* (101)-oriented alpha-cristobalite SiO₂ with 4.9 Q3 Si-OH surface sites per nm², band of the O-H stretch of OH bonded to Si (one mode per cell) at the reacting site before the step O-SiMe3* + AlMe3 → O-AlMe2* + SiMe4 (earlier: SiMe3(NMe2) binds at O-H and loses NMe2 as HNMe2), 1.6 nm² per periodic cell: r2SCAN+rVV10 avg. bond length (stretching bonds) 0.963 Å, longitudinal interatomic force constant (Cartesian IFC) of the bond 48.9 eV/Å²